Computed values

Calculations on the band of the O-H stretch of OH bonded to Hf (the 2nd highest in wavenumber of 3 such; one mode per cell) at the reacting site after the step O-Hf(NEtMe)(OH)2* + H2O → O-Hf(OH)3* + HNEtMe (earlier: Hf(NEtMe)4 binds at O-H and loses NEtMe as HNEtMe, then H2O replaces the grafted group's NEtMe with OH, releasing HNEtMe (twice)) on Q³ α-cristobalite SiO2(101) surface (4.9 SiOH nm⁻²) (1.6 nm² cell) with rev-vdW-DF2 (remark: the product may have lower forms) yield an average length of the stretching bonds of 0.969 Å.
With r²SCAN, we obtain for an O atom (bonded to 1 In, 1 Ga and 2 Zn; 3.00 Å from the defect) at an O vacancy holding one H (charge -1; as H on metal; the missing O was bonded to 3 In and 1 Zn; nearest metals In at 1.6 Å, In at 2.0 Å, Zn at 2.1 Å, In at 2.7 Å and In at 3.4 Å) in amorphous mixed oxide of indium, gallium and zinc in the atomic proportions 5:1:3 (remark: such values missed their lab check; a learned potential made the glass; it may ionize in a larger cell; metals trap two of the electrons, and in HSE06 such forms are almost never as stable as charge +1) a C_Q (e²qQ/h) of ¹⁷O of -2.44 MHz and an electric-field-gradient (EFG) asymmetry η of 0.65.
Calculations on Au on Si's site next to Se on Si's site in diamond cubic Si (Fd-3m) (charge +1, spin 1, about C3v symmetry, nucleus: Si with 3 Si at 2.33 to 2.34 Å and 1 Au at 2.40 Å, 2.4 Å from the atom with the most spin, mean of 3 alike) with DD-PBE0 on HSE06 geometries (remark: the ground state is unsure) yield an integrated spin magnetization in the atom's Voronoi volume of 0.241 electrons.
Calculations on gaseous WBr5 (name: tungsten pentabromide) with binary-encounter-Bethe (BEB) theory on G0W0 levels//ωB97X-D3(BJ) (remark: not checked against measurements) yield a total electron-impact ionization cross section at 10 eV of 0.164 Å², a total electron-impact ionization cross section at 12 eV of 1.81 Å², a total electron-impact ionization cross section at 15 eV of 6.38 Å², a total electron-impact ionization cross section at 20 eV of 13.4 Å², a total electron-impact ionization cross section at 30 eV of 21.4 Å² and a total electron-impact ionization cross section at 50 eV of 26.5 Å².
With harmonic transition-state theory on optB88-vdW//rev-vdW-DF2, we obtain for the reaction Si2H6* → SiH3SiH2* + H* on Ni/Si-terminated NiSi(111) precovered with 1.9 Me-amd per nm² (1.54 nm² cell, Me-amd: N,N'-dimethylacetamidinate) (remark: the same calculation in rev-vdW-DF2 missed its lab check on clean surfaces' barriers; the layer rearranges into a higher form than its reference, and a lower one may exist; the search may have missed a lower arrangement of the layer; getting through the layer probably has a higher barrier) a log10 of the reverse rate coefficient in s⁻¹ per surface site at 300 °C, for unit coverages of the reacting species of -0.3 and a base-10 logarithm of the reaction probability per incident gas molecule at 300 °C, if not blocked by the layer of -2.3.
Calculations on the reaction H2O* + F* → HF* + OH* on Ru(0001) precovered with 11.8 F per nm² (1.02 nm² cell) with harmonic transition-state theory on RPBE//rev-vdW-DF2 (remark: an adsorbed state may be short-lived) yield a log10 of the reverse rate coefficient in s⁻¹ per surface site at 300 °C, for unit coverages of the reacting species of 8.7.
With r²SCAN, we obtain for Al solute atom at an Hf lattice site near the I2 SF on (0001) of Hf (P6_3/mmc) a nearest-neighbor distance of Al on the site nearest the fault plane of 3.108 Å, an Al nearest-neighbour distance far from the fault plane of 3.08 Å and a relaxation volume at a bulk-like site far from the fault plane of -7.2 Å³.
Calculations on the etch step (*GeH)(*Si)2Si(OH) + HBr(g) → (*GeH)(*Si)2SiBr + H2O(g) (HBr replacing OH) on Si0.5Ge0.5(100) with Si–OH and Ge–H on every dimer, alternating between the two sides of the row (at the Si that starts bonded to O at 1.66, Si at 2.35, Si at 2.36 and Ge at 2.47 Å, whose 1.66 Å bond breaks, 1.22 nm² cell) with r2SCAN+rVV10 (remark: this method missed its lab check on barriers; one random arrangement of the alloy) yield an E(TS) − E(adsorbed reactants) of 0.65 eV, a TS energy relative to isolated reactants of 0.19 eV and an activation energy of the reverse reaction starting from the adsorbed products of 0.90 eV.
Calculations on the Langmuir–Hinshelwood step cyclo[C(CH2O)CHCHCHCH](a) + O(a) → cyclo[C(CHO)CHCHCHCH](a) + OH(a) over Ir(100) with harmonic transition-state theory on RPBE//rev-vdW-DF2 yield a log10 of the forward rate coefficient in s⁻¹ per surface site at 200 °C, for unit coverages of the reactants of 1.6, a log10 of the forward rate coefficient in s⁻¹ per surface site at 300 °C, for unit coverages of the reactants of 3.7, a log10 of the forward rate coefficient in s⁻¹ per surface site at 400 °C, for unit coverages of the reactants of 5.1 and a log10 of the reverse rate coefficient in s⁻¹ per surface site at 300 °C, for unit coverages of the reacting species of 1.7.
With PBEsol on r2SCAN geometries, we obtain for a palladium-for-hafnium substitution (PdHf) in HfC (Fm-3m) (remark: not checked against measurements) a dissolution energy of Pd with elemental bulk Pd and Hf as reference states of 5.43 eV.
Calculations on the germanium-vacancy pair (GeZr–VO) in baddeleyite (ZrO2) (charge +1, spin 1/2, on the O site with 3 Zr at a mean 2.09 Å, about C1 symmetry, nucleus: Ge with 4 O at 1.82 to 2.09 Å, part of the defect and with the most spin) with PBEsol on HSE06 geometries (remark: this charge is never the stable one) yield a ⁷³Ge NQCC (eQV_zz/h) of 19.8 MHz and an integrated spin magnetization in the atom's Voronoi volume of 0.415 electrons.
With B3LYP-D4/C-PCM, we obtain for the first transition state in the aqueous cleavage of the Si-Si bond of Si(OH)3-Si(GeH3)3 (a cluster model of SiGe) by F⁻ (3 further explicit waters, etchant at 1 mol/L, associative path; at this point: Si-F forms) a length of the Si–Si bond to the leaving group of 2.340 Å, a magnitude of the unstable-mode frequency of 132 cm⁻¹, a Si···F distance for the bond being formed of 2.160 Å and an angle of the bond being formed to the leaving-group bond of 78 degrees.